Simulation summary

amorphous La53Zr40Te7 oxide was studied in r²SCAN with HSE06's shift (remark: a learned potential made the glass), where its computed optical gap E_opt from Tauc extrapolation equals 4.47 eV and its n at 633 nm equals 2.095.